formula & symmetry & case & functional & remark & result \\
\hline
Sn_6 cluster on H-terminated 4H-SiC(0001) (one H per top-layer Si atom) & - & unreacted with the surface & r²SCAN+rVV10 & this method missed its lab check & heaped or upright minus flat-lying energy difference -1.53 eV \\
the reaction Ir(acac)3* → Ir(CH3C(O)CC(CH3)O)(acac)2* + H* on Ir(111) precovered with 15.5 Zn per nm² & - & 1.61 nm² cell, acac: acetylacetonate & harmonic transition-state theory on r²SCAN+rVV10//rev-vdW-DF2 & the same calculation in rev-vdW-DF2 missed its lab check on clean surfaces' barriers; the barrier may be too high, as the path starts above the reactants' lowest state; may be too fast, as any rise to the separated fragments isn't counted & log₁₀ of the forward rate constant k$_f$ (s⁻¹) at 200 °C -11.2; log₁₀ of the forward rate constant k$_f$ (s⁻¹) at 300 °C -7.4; log₁₀ of the forward rate constant k$_f$ (s⁻¹) at 400 °C -4.7; log10 of the fraction of gas-phase collisions with the surface that lead to reaction at 300 °C -20.6 \\
gaseous Te(SiMe3) & - & name: (trimethylsilyl)tellurium & binary-encounter-Bethe (BEB) theory on G0W0 levels//ωB97X-D3(BJ) & not checked against measurements & σ$_{ion}$ (total, electron impact, 8 eV) 0.0164 Å²; σ$_{ion}$ (total, electron impact, 10 eV) 0.846 Å²; σ$_{ion}$ (total, electron impact, 12 eV) 2.30 Å²; σ$_{ion}$ (total, electron impact, 15 eV) 4.78 Å²; σ$_{ion}$ (total, electron impact, 20 eV) 9.44 Å²; σ$_{ion}$ (total, electron impact, 30 eV) 15.3 Å² \\
Nb & Im$\bar{3}$m & interstitial manganese (Mn$_{i}$) & RPBE on r²SCAN geometries & not checked against measurements & solution energy of Mn relative to bulk Mn 2.42 eV \\
a-In–Ga–Zn–O with cation ratio In:Ga:Zn = 1:4:1 & - & O atom (neighbours Ga at 1.85 Å (which has 5 O), Ga at 1.86 Å (4 O), Zn at 2.05 Å (5 O), Ga at 2.07 Å (6 O)), defect-free, quenched sample 7, 1 eV broadening, energy scale calibrated to ZnO's measured peak & r²SCAN with half a core hole & such values missed their lab check; a learned potential made the glass & photon energy of the 5th of 5 absorption maxima at the oxygen K edge 547.2 eV \\
protonolysis reaction Nb(CH$_3$)$_3$Cl$_2$(g) + HI(g) → Nb(CH$_3$)$_2$Cl$_2$I(g) + CH$_4$(g) & - & - & transition-state theory with Eckart tunneling on ωB97M-V//ωB97X-D3(BJ) & this method missed its lab check on rates & log10 k$_{HPL}$ at 100 °C (k in cm³/molecule/s) -20.2; log10 k$_{HPL}$ at 200 °C (k in cm³/molecule/s) -18.8; log10 k$_{HPL}$ at 300 °C (k in cm³/molecule/s) -17.8; log10 k$_{HPL}$ at 400 °C (k in cm³/molecule/s) -17.1 \\
InP & F-43m & O on P's site at the perfect screw dislocation, Burgers vector 1/2⟨110⟩, line along ⟨110⟩, core structure: glide set, reconstructed with a double period, one defect per 16.7 Å of line & HSE06 on r²SCAN geometries & the same calculation in r2SCAN missed its lab check in Si & defect–dislocation interaction energy, attraction counted as positive, Fermi energy 0.55 eV above the valence band edge 1.40 eV; defect–dislocation interaction energy, attraction counted as positive, Fermi energy 1.25 eV above the valence band edge 1.97 eV \\
rutile GeO2 & P42/mnm & Al on Ge's site, net spin 1 μB at charge 0 and 0 μB at charge -1 & DD-r²SCAN & the carrier changes its orbital on the way; from an extrapolated curve; such barriers missed their lab check, and real ones can be far lower & non-radiative electron-capture barrier by Marcus theory, starting from charge state 0 1.25 eV; E$_b$,p (classical, CC diagram, q = -1 before capture) 0.04 eV; Marcus barrier for hole capture in charge state -1 0.04 eV \\
amorphous indium gallium oxide with an atomic In:Ga ratio of 1:2 & - & O atom (bonded to 1 In and 2 Ga at 1.83 to 2.12 Å) (the higher in coupling of 2 such), defect-free, quenched sample 3 & HSE06 on r²SCAN geometries & such values missed their lab check; a learned potential made the glass & ¹⁷O quadrupole coupling constant (C_Q) 5.05 MHz \\
ScAl & Pm$\bar{3}$m & He bound to the Sc vacancy, He next to 8 Al and 6 Sc, including the vacancy's formation, He taken from He gas, removed Sc referred to the pure element & r²SCAN & not checked against measurements & solution energy without ZPE correction 2.45 eV; ZPE-corrected solution energy 2.53 eV \\
amorphous Ga-Zn oxide (Ga:Zn = 1:5) & - & Zn atom (bonded to 4 O; 3.86 Å from the defect) at an O vacancy (charge +2; the missing O was bonded to 4 Zn; nearest metals Zn at 2.3 Å, Zn at 2.4 Å, Zn at 2.6 Å, Zn at 3.3 Å and Zn at 3.4 Å) & LAK on r²SCAN geometries & such values missed their lab check; a learned potential made the glass & ⁶⁷Zn NMR quadrupolar coupling parameter C_Q 19.7 MHz \\
the aqueous cleavage of the Ti-O bond of Ti(OH)3-OTi(OH)3 (a cluster model of TiO2) by water & - & 3 further explicit waters, in pure water, hydrolysis & ωB97M-V/SMD//B3LYP-D4 & this method missed its lab check; the metal has fewer neighbors than in many solids, so may react far more easily than its film; the metal may hold too few waters; ωB97M-V's barriers on metals are below measured ones; forms with a further bridge, which can be much lower, were left out & Δ‡G at 25 °C (greatest increase from the reactants or any preceding local minimum) 42.1 kJ mol⁻¹; log10 k (Eyring, per bond, k in s⁻¹, 25 °C, pure water) 5.4 \\
a-In–Ga–Zn–O with cation ratio In:Ga:Zn = 3:1:2 & - & Zn atom (bonded to 3 O; to 4 O without the defect; 1.80 Å from the defect) at an O vacancy (charge 0; the missing O was bonded to 1 In and 2 Zn; nearest metals Zn at 1.7 Å, Zn at 1.8 Å, In at 1.8 Å, In at 3.2 Å and Ga at 3.5 Å) & r²SCAN & such values missed their lab check; a learned potential made the glass & ⁶⁷Zn NMR quadrupolar coupling parameter C_Q -10.5 MHz; asymmetry parameter of the nuclear quadrupole interaction 0.12 \\
m-Hf$_{0.5}$Zr$_{0.5}$O$_2$ (space group P21/c) with substitutional Ta at 12.5% of cation sites and N at 6.25% of anion sites & - & stress-free, one quasi-random Hf14Zr14Ta4O60N4 cell & PBEsol & not checked against measurements & mean optical dielectric constant 5.50 \\
bare W(110) surface & - & C atom (bonded to 3 H and N; one of 4 alike) of intact adsorbed Hf(NEtMe)4, coverage 0.67 per nm² & r²SCAN ΔSCF on r²SCAN+rVV10 geometries & its lab check passed, but had no case like this & binding energy of the C 1s photoemission line (zero at the Fermi level, calibrated using one measured line) 285.46 eV \\
C on Si's site with added H near the interface of SiO2 on 4H-SiC(11-20) & - & 6.8 Å into the 4H-SiC from interface 1 & HSE06 & one site in one model; not checked against measurements & passivation energy (negative if exothermic) relative to molecular H$_2$, for E$_F$ at the 4H-SiC mid-gap 0.64 eV \\
polar Pca2₁ Hf$_{0.5}$Zr$_{0.5}$O$_2$ containing Tb on 6.25% of cation sites together with compensating O-site vacancies on 1.56% of O sites & - & stress-free, one quasi-random Hf15Zr15Tb2O63 cell, single domain, axis 1 the long one and 3 along the polarization as counted from fluorite & r²SCAN & not checked against measurements & stiffness matrix element C11 351 GPa; stiffness matrix element C22 381 GPa; stiffness matrix element C33 379 GPa; stiffness matrix element C23 125 GPa; stiffness matrix element C13 107 GPa; stiffness matrix element C12 138 GPa \\
the reaction Rh(CH2CHCH2)(CO)2* → Rh(CO)2* + CH2CHCH2* on Al/Rh-terminated RhAl(110) precovered with 7.9 H per nm² & - & 1.01 nm² cell & rev-vdW-DF2 & the surface itself rearranges; the layer rearranges into a higher form than its reference, and a lower one may exist & d(Rh–C) at the transition state for the bond being cleaved 3.56 Å; ν‡ (magnitude of the imaginary frequency, fixed slab) 90 1/cm; net Bader charge of the adsorbate at the transition state -1.39 e; ZPE difference between transition state and initial state -0.09 eV \\
monoclinic HfO$_2$ & - & boron at the hafnium position (BHf), charge +3, B relaxed off the site, like an interstitial beside a vacancy, no free-carrier scattering, 1e20 defects/cm³ & r²SCAN + T-matrix and Boltzmann transport & this method missed its lab check on dopants that give free carriers; the defect's scattering is probably a little low; the host's anharmonic force constants fit less well than usual & mean phonon-defect scattering rate at 1.5 THz (force-constant perturbation only) 19 ns⁻¹; mean phonon-defect scattering rate at 2 THz (force-constant perturbation only) 84 ns⁻¹; mean phonon-defect scattering rate at 3 THz (force-constant perturbation only) 140 ns⁻¹; mean phonon-defect scattering rate at 4 THz (force-constant perturbation only) 140 ns⁻¹; mean phonon-defect scattering rate at 6 THz (force-constant perturbation only) 150 ns⁻¹; mean phonon-defect scattering rate at 8 THz (force-constant perturbation only) 170 ns⁻¹ \\
aqueous reaction in which HF breaks the Ge-Ge bond of the Ge model cluster GeH$_2$(GeH$_3$)-GeH$_3$ & - & 6 further explicit waters, etchant at 1 mol/L, direct path with no adduct & ωB97M-V/C-PCM//B3LYP-D4 & this method missed its lab check; the change with temperature is unreliable; ωB97M-V's barriers for Ge and SiGe are far above those from measured etch rates & log10 k (Eyring, per bond, k in s⁻¹, 80 °C, 1 M etchant) -13.1 \\
InGaZnO$_4$ with an amorphous structure & - & O atom (neighbours Ga at 1.84 Å (which has 4 O), Ga at 1.90 Å (4 O), In at 2.24 Å (4 O); 3.72 Å from the defect) at an O vacancy holding one H (charge 0; as H on metal; the missing O was bonded to 3 In and 1 Zn; nearest metals Zn at 1.8 Å, In at 1.9 Å, In at 2.3 Å, In at 2.3 Å and Ga at 3.5 Å) & HSE06 on r²SCAN geometries & not checked against measurements; a learned potential made the glass; it may ionize in a larger cell; this form is never the stable one in HSE06 & oxygen-17 isotropic hyperfine coupling (HFC) -64.6 MHz; ¹⁷O hyperfine tensor eigenvalue closest to zero -58.3 MHz; principal ¹⁷O hyperfine coupling constant of intermediate magnitude -58.4 MHz; principal ¹⁷O hyperfine coupling constant of largest magnitude -77.0 MHz \\
In$_2$O$_3$ with an amorphous structure & - & In atom (bonded to 6 O and 1 H; to 6 O without the defect; 2.23 Å from the defect) at interstitial H (charge -1; as H on metal; nearest metals In at 1.7 Å, In at 2.2 Å, In at 2.6 Å, In at 2.8 Å and In at 2.9 Å) & r²SCAN & not checked against measurements; a learned potential made the glass; usually not the lowest form at this charge; without the cell's charged background, about 0.2 eV higher per unit of positive charge; with the core hole its sign may differ & initial-state In 1s core-level binding energy shift relative to the In average in the defect-free film 0.17 eV; initial-state ΔBE(In 1s) vs. the same atom without the defect 0.10 eV \\
(CH$_3$)$_3$CNH$_2$(ads) → CH$_3$C(CH$_2$)(CH$_3$)NH$_2$(ads) + H(ads) on Me-amd-precovered (3.1 nm⁻²) Ru(0001) & - & 1.59 nm² cell, Me-amd: N,N'-dimethylacetamidinate & optB88-vdW//rev-vdW-DF2 & the same calculation in rev-vdW-DF2 missed its lab check on clean surfaces' barriers & transition-state energy relative to the adsorbed reactant 1.27 eV; E$_{TS}$ relative to the gas-phase reactant 0.75 eV \\
amorphous indium zinc oxide with an atomic In:Zn ratio of 1:1 & - & O atom (bonded to 3 In; 1.71 Å from the defect) at interstitial H (charge +1; as a hydroxyl; nearest metals Zn at 2.5 Å, Zn at 2.5 Å, In at 2.7 Å, In at 3.0 Å and In at 3.0 Å) & HSE06 on r²SCAN geometries & such values missed their lab check; a learned potential made the glass & ¹⁷O quadrupole coupling constant (C_Q) 3.94 MHz \\